Calculated properties

ZrIr2Pt (space group P4/mmm, #123)
functional: HSE12s
remark: without LO-TO splitting
highest-frequency Γ mode without LO–TO splitting: 210 cm-1